Formula & Space group & System & Method & Electron affinity χ [eV] \\
\hline
InBNP & P3m1 & (11-20) slab, 5.1 Å film & PW91 & 4.53 \\